| formula | symmetry | case | functional | remark | result |
|---|---|---|---|---|---|
| the Σ51 (117)[1-10] symmetric tilt grain boundary in diamond-cubic Si | - | - | r²SCAN | not checked against measurements | Griffith work of fracture of the perfect crystal on the boundary planes 3.43 J/m² |
| 3C-GaP | - | silicon on the phosphorus site, defect charge -1, concentration 1e20 cm⁻³, carrier-phonon scattering not included | PBEsol (partly with r²SCAN force constants) + T-matrix and Boltzmann transport | the same calculation in r2SCAN missed its lab check on dopants that give free carriers | phonon thermal conductivity at 300 K with the defect's mass mismatch but unchanged force constants 96.7 W/m-K |
| CH3C adsorbed on Si-terminated tetragonal MoSi2(112) | - | - | rev-vdW-DF2 | - | adsorbate net charge from Bader charge analysis -1.59 e; ΔΦ_ads at an area of 1.24 nm² per adsorbate -0.19 eV; highest harmonic vibrational frequency of the adsorbate 2977 cm⁻¹ |
| a free-standing (-101) film of 8 cation layers cut from monoclinic (P21/c) ZrO2 | - | with 4 H2O taken up on each face per 35 Å² cell | r²SCAN+rVV10 | not checked against measurements | total energy referenced to the bulk monoclinic (P21/c) crystal and isolated H₂O molecules at T = 0 K -164.6 meV per cation |
| gaseous CrO2(NH2)2 | - | name: diamidodioxochromium | ωB97M-V//ωB97X-D3(BJ) | not checked against measurements; unsure, as CCSD(T) disagrees; the double hybrid and the other functionals disagree | VDE (anion) 3.26 eV |
| amorphous InGaZnO₄ surface bearing 6.9 OH groups per nm² | - | reaction BuSH → SBu* + H* (by S-H scission; BuSH = butanethiol), 1.16 nm² periodic slab, gas held at 10 Pa | transition-state theory on HSE06-D3(BJ)//r²SCAN+rVV10 | r2SCAN+rVV10 missed its lab check on sticking probabilities; a lower path may exist; one patch of a glass that a learned potential made; the product can fall back, so it assumes a further step that takes 1 s; the slab has a lower form; with estimated vibrations | log₁₀ of the net reaction rate per surface site (s⁻¹) at 150 °C, side reactions ignored 3.4; log₁₀ of the net reaction rate per surface site (s⁻¹) at 250 °C, side reactions ignored 2.5; log₁₀ of the net reaction rate per surface site (s⁻¹) at 350 °C, side reactions ignored 0.5; log₁₀ of the net reaction rate per surface site (s⁻¹) at 450 °C, side reactions ignored -1.5 |
| amorphous indium gallium tin oxide (In:Ga:Sn = 4:1:1 in atomic ratio) with interstitial hydrogen | - | charge -1, H bonded to an O whose neighbours are Ga at 1.98 Å, In at 2.16 Å, In at 2.60 Å, next O at 1.52 Å from the H | r²SCAN | a learned potential made the glass; this method's wavenumbers just missed their lab check | harmonic O–H bond-stretching wavenumber 2695 cm⁻¹; length of the O–H bond 1.015 Å; Bader charge of H 0.62 e |
| a-Al₂O₃/1L-MoS₂ heterostructure | - | S atom (bonded to 3 Mo at 2.39 Å; 1.6 Å into the monolayer MoS2 from the interface) in a stack | HSE06 on HSE06+D3(BJ) geometries | one small model of the interface | sulfur partial atomic charge (IAO scheme, ground state) -0.18 e |
| polar o-phase (Pca21) Hf₀.₅Zr₀.₅O₂ containing uncompensated O vacancies at a site concentration of 3.12% | - | (111)-oriented film at 0% biaxial strain, single Hf₁₆Zr₁₆O₆₂ special quasirandom structure | r²SCAN+rVV10 | not checked against measurements | a-axis lattice parameter 5.247 Å; b 5.044 Å; c 5.042 Å |
| gas-phase dissociation Mo(EtCp) → Mo + EtCp | - | - | B2GP-PLYP-D3(BJ)//ωB97X-D3(BJ) | not checked against measurements | bond dissociation energy at 0 K 2.41 eV |
| Heusler MgNi2In | Fm-3m | (110) top surface, current in that plane and perpendicular to [1-10], single crystal with fully diffuse surfaces | r²SCAN + a Boltzmann size-effect model | not checked against measurements; its bulk resistivity comes from a calculation that missed its lab check | film resistivity ρ at t = 5 nm, T = 295 K 12.8 μΩ·cm; film resistivity ρ at t = 10 nm, T = 295 K 10.1 μΩ·cm; film resistivity ρ at t = 20 nm, T = 295 K 8.43 μΩ·cm |
| crystalline silicon (Fd-3m) with 7.7×10²⁰ cm⁻³ of lead impurities occupying 1.56% of the lattice sites | - | neutral dopants in a periodic supercell, undoped r2SCAN lattice parameters, without SOC | r²SCAN | not checked against measurements | dopant-induced VB edge shift (host-core reference) 0.065 eV; spectral weight retained by the valence band edge 94 %; Pb contribution to the valence band maximum 5.3 %; CBM shift upon doping, with host-core alignment -0.007 eV; Bloch spectral weight of the CB edge 96 %; fraction of the conduction band edge state on lead 2.5 % |
| gaseous Rh(PF3)2 | - | name: bis(trifluorophosphine)rhodium | ωB97M-V//ωB97X-D3(BJ) | not checked against measurements; spin-contaminated | vertical ionization energy 8.14 eV |
| CaPtSi | P2₁3, #198 | r2SCAN-relaxed structure | LAK | - | ρ₀λ figure of merit in the constant-mean-free-path approximation 37.8 ×10⁻¹⁶ Ω m² |
| amorphous Al2O3 with 7.2 OH per nm² | - | surface Al atom (bonded to 4 O, and to Si of the adsorbate; 1.4 Å below the adsorbate-free surface's top heavy atom) beside reacted SiH2 (turned into H3OSi (with OH from the slab, on Al)), coverage 0.90 per nm² | r²SCAN ΔSCF on r²SCAN+rVV10 geometries | its lab check passed, but had no case like this; one small patch, and a learned potential made the glass; the surface is metastable, as it has a lower form; other products may be lower | Al 2p3/2 CLS relative to the substrate component 0.02 eV; Al 2p3/2 CLS in the initial-state approximation, relative to the substrate peak 0.15 eV; final-state (screening) contribution to the Al 2p3/2 binding energy shift from the substrate line -0.13 eV |
| the reactant complex of the gas-phase oxidative addition RhCp(CO) + HCl → RhHCpCl(CO) | - | singlet | r²SCAN-D4//ωB97X-D3(BJ) | not checked against measurements | 298 K enthalpy referenced to the isolated reactants -70.5 kJ mol⁻¹ |